DFT results

We ran RPBE on W at the Σ9 symmetric tilt GB in bcc Mo with boundary plane (221) and tilt axis [11̄0] (areal solute density 1.12 atoms/nm²) (remark: the same calculation in r2SCAN missed its lab check; the solute's site lies off the boundary plane) and found that its minimum segregation energy over all sites, relative to the most stable bulk Mo site (negative if bound) is 0.00 eV.